Calculated properties

Q: What does LAK on r2SCAN geometries give for an In atom (bonded to 6 O; 3.76 Å from the defect) at an O vacancy holding one H (charge +1; as H on metal; the missing O was bonded to 3 Ga; nearest metals Ga at 1.9 Å, Ga at 2.1 Å, Ga at 2.4 Å, Ga at 3.4 Å and Ga at 3.6 Å) in amorphous oxide of In and Ga in the atomic ratio 1:5 (remark: such values missed their lab check, which had only other elements; a learned potential made the glass; includes a lasting rearrangement of the glass)?
A: The ¹¹⁵In quadrupole coupling C_Q (eQV_zz/h) is -131 MHz.

Task: estimate the LAK on r2SCAN geometries result for an In atom (bonded to 6 O; 3.84 Å from the defect) at interstitial H (charge -1; as H on metal; nearest metals Zn at 1.7 Å, In at 2.2 Å, In at 2.4 Å, Zn at 3.1 Å and In at 3.1 Å) in amorphous oxide of In and Zn in the atomic ratio 5:1 (remark: such values missed their lab check, which had only other elements; a learned potential made the glass; usually not the lowest form at this charge; includes a lasting rearrangement of the glass).
Answer: ¹¹⁵In quadrupole coupling C_Q (eQV_zz/h) -274 MHz

Task: estimate the r2SCAN with semicore states result for an In atom (bonded to 6 O at 2.14 to 2.25 Å) in non-crystalline In–Ga–Zn oxide with [In]:[Ga]:[Zn] = 2:1:3 (quenched structure 5, no defects) (remark: such values missed their lab check, which had only other elements; a learned potential made the glass).
Answer: ¹¹⁵In quadrupole coupling C_Q (eQV_zz/h) 131 MHz

Q: What does r²SCAN give for an In atom (with a share of the trapped electrons; neighbours O at 2.13, 2.16, 2.19, 2.35 and 2.37 Å; nearest metal In at 3.14 Å; 1.92 Å from the defect) at an O vacancy (charge 0; the missing O was bonded to 4 In; nearest metals In at 1.7 Å, In at 1.9 Å, In at 2.3 Å, In at 2.4 Å and Ga at 3.5 Å) in amorphous oxide of In and Ga in the atomic ratio 2:1 (remark: such values missed their lab check, which had only other elements; a learned potential made the glass; it may ionize in a larger cell)?
A: The ¹¹⁵In quadrupole coupling C_Q (eQV_zz/h) is 219 MHz and the electric field gradient asymmetry parameter is 0.63.